First-principles data

At the binary-encounter-Bethe (BEB) theory on Hartree-Fock orbitals with an ωB97M-V threshold level, gaseous PCl5 (name: phosphorus pentachloride) (remark: this method missed its lab check) shows a maximum total electron-impact ionization cross section of 17.7 Å². At the DFT-PBEsol level, Pca2₁ Hf0.5Zr0.5O2 with Y on 6.25% and P on 6.25% of the cation sites (stress-free, one quasi-random Hf14Zr14Y2P2O64 cell, single domain, axis 1 the long one and 3 along the polarization as counted from fluorite) (remark: not checked against measurements; functionals disagree widely) shows a piezoelectric stress coefficient e33 of -0.65 C/m².